Task: estimate the EAM (force field) result for CuCo2Ni (I-4m2).
Answer: Hill shear modulus 68.64 GPa, Hill Young's modulus EH 181.0 GPa, stiffness matrix element C11 214.8 GPa, stiffness matrix element C12 142.3 GPa, stiffness matrix element C13 142.6 GPa and stiffness matrix element C33 214.1 GPa

Q: What does r2SCAN meta-GGA give for Sc3Hf2N4 (R-3m) (+1% uniaxial strain along [0001])?
A: The lattice parameter a is 3.193 Å, the c lattice constant is 39.77 Å, the ρ is 7.771 g/cm^3, the mean NN distance is 2.243 Å, the d_min(Sc–first shell) is 2.226 Å and the maximum first-shell Sc–neighbour separation r_max is 2.265 Å.